{"formula": "Pb4Se3Te", "sg": "Pm-3m", "case": "Al-for-Pb substitution (AlPb) (next to 4 Se and 2 Te), substitution level 1/16", "xc": "HSE06", "theoretical widest gap near the Fermi level [eV]": 0.646, "theoretical gap between filled and empty levels [eV]": 0.000}
{"formula": "In2SSe", "sg": "R3m", "xc": "PBE+D3(BJ)", "theoretical widest gap near the Fermi level [eV]": 0.468, "theoretical gap between filled and empty levels [eV]": 0.468}
{"formula": "GaAlSb2", "sg": "R3m", "xc": "HSEsol", "theoretical widest gap near the Fermi level [eV]": 0.967, "theoretical gap between filled and empty levels [eV]": 0.967}
{"formula": "CaF4Mg", "sg": "P4/mmm", "case": "Si-for-Ca substitution (SiCa), substitution level 1/4", "xc": "HSE06@PBE", "theoretical widest gap near the Fermi level [eV]": 5.767, "theoretical gap between filled and empty levels [eV]": 5.767}